According to HSE06+D3, Mo2SSeTe2 (space group Cm) has a calculated smallest direct gap of 1.592 eV.

According to DFT (PBEsol), the PbSnSSe(010) surface (space group Cm) (d_slab = 10.6 Å) has a calculated smallest direct gap of 1.094 eV.

At the r2SCAN meta-GGA level, a thin (11-20)-oriented layer of Ca2AgAuAs2 (~9 Å thick, outermost Ag replaced by Cu) shows a calculated smallest direct gap of 0.840 eV.

At the DFT (PBEsol) level, Al3B2As5 (space group R3m) shows a calculated smallest direct gap of 0.443 eV.